Calculated properties

monoclinic Al₇BN₈ in Cm, point defect Cr_Al, an ordered alloy, on the 4b site with 4 N neighbours at a mean 1.90 Å
functional: HSE06
remark: a charge may not be stable; this method missed its lab check
highest stable charge: 3 e

hafnium zirconate in P1̄, point defect Sr_Hf, an ordered alloy
functional: r²SCAN with HSE06 band edges
remark: a further charge may be stable
highest stable charge: 0.00 e
lowest stable charge: -2 e

t-hafnium(IV) oxide, point defect Li_Hf
functional: HSE06
remark: a further charge may be stable
highest stable charge: 2 e
lowest stable charge: -3 e

tetragonal Al₂SbAs in P4̄m2, point defect Sn_As, an ordered alloy
functional: DD-RSH-CAM
remark: a charge may not be stable; this method missed its lab check
highest stable charge: 1 e